Task: estimate the WC result for rhombohedral In2RuFeO6 [R3] (using the Bi2RuFeO6 cell parameters) (remark: doubtful).
Answer: largest local spin magnetic moment μ_spin 3.566 μB

Q: What does DFT-PBE give for W4Ni2B [Fd-3m]?
A: The largest local spin magnetic moment μ_spin is 0.000 μB.